At the transition-state theory with Eckart tunneling on ωB97M-V//ωB97X-D3(BJ) level, the gas-phase abstraction GeH4 + NH2 → GeH3 + NH3 shows a log₁₀ reaction probability per collision (100 °C, high-pressure limit) of -3.8, a log₁₀ reaction probability per collision (200 °C, high-pressure limit) of -3.5, a log₁₀ reaction probability per collision (300 °C, high-pressure limit) of -3.2 and a log₁₀ reaction probability per collision (400 °C, high-pressure limit) of -3.0.

At the transition-state theory with Eckart tunneling on ωB97M-V//ωB97X-D3(BJ) level, the gas-phase oxidative addition CuI + H2O → CuH(OH)I (remark: this method missed its lab check on rates; part of the path wasn't followed, so the barrier may be higher; needs a change of spin, so may be far slower; may be far slower at low pressure; a path in another spin may be far faster) shows a log10 of the per-collision reaction efficiency for the triplet channel at 100 °C in the high-pressure limit of -44.6, a log10 of the per-collision reaction efficiency for the triplet channel at 200 °C in the high-pressure limit of -35.8, a log10 of the per-collision reaction efficiency for the triplet channel at 300 °C in the high-pressure limit of -29.9 and a log10 of the per-collision reaction efficiency for the triplet channel at 400 °C in the high-pressure limit of -25.8.

At the transition-state theory with Eckart tunneling on ωB97M-V//ωB97X-D3(BJ) level, the gas-phase protolysis Sc(MeCp)3 + HCOOH → Sc(HCOO)(MeCp)2 + MeCpH (MeCpH: 1-methylcyclopentadiene) (remark: this method missed its lab check on rates; overstated, as the saddle lies below the reactants) shows a log₁₀ reaction probability per collision (100 °C, high-pressure limit) of -0.2, a log₁₀ reaction probability per collision (200 °C, high-pressure limit) of -1.2, a log₁₀ reaction probability per collision (300 °C, high-pressure limit) of -1.9 and a log₁₀ reaction probability per collision (400 °C, high-pressure limit) of -2.5.

According to transition-state theory with Eckart tunneling on ωB97M-V//ωB97X-D3(BJ), the ligand-exchange pathway from GaHF₂ + SiH₄ to GaH₂F + SiH₃F in the gas phase (remark: not checked against measurements) has a log₁₀ reaction probability per collision (100 °C, high-pressure limit) of -7.1, a log₁₀ reaction probability per collision (200 °C, high-pressure limit) of -6.4, a log₁₀ reaction probability per collision (300 °C, high-pressure limit) of -5.9 and a log₁₀ reaction probability per collision (400 °C, high-pressure limit) of -5.6.

According to transition-state theory with Eckart tunneling on ωB97M-V//ωB97X-D3(BJ), the gas-phase conversion of Mo(CH₂CHCH₂)₄ to Mo(CH₂CHCH₂)₃(SiH₃) via silylation by Si₂H₆ with release of SiH₃CH₂CHCH₂ (remark: not checked against measurements; part of the path wasn't followed, so the barrier may be higher) has a log₁₀ reaction probability per collision (100 °C, high-pressure limit) of -32.1, a log₁₀ reaction probability per collision (200 °C, high-pressure limit) of -26.5, a log₁₀ reaction probability per collision (300 °C, high-pressure limit) of -22.8 and a log₁₀ reaction probability per collision (400 °C, high-pressure limit) of -20.3.